Calculated properties

CTe2 [Pbcn], -0.8% biaxial strain in the (001) plane by HSE06+D3 => calculated band gap E_g 1.5 eV